{"compound": "MgZnSe2", "space_group": "R3m", "system": "+1.5% uniaxial strain along [11-20]", "method": "DFT-PBEsol", "theoretical VBM–CBM gap [eV]": 1.50}